Computed values

Within PBE, tetragonal LuSi2NbO8 [I-4m2, no. 119] (-1.5% biaxial strain in the (001) plane) is found to have a cell volume per atom of 11 Å3/atom.
Within PBE, monoclinic SnGe3Si2N8 [Pm, no. 6] (+1% biaxial strain in the (010) plane, other dimensions held) is found to have a theoretical minimum direct band gap of 1.727 eV.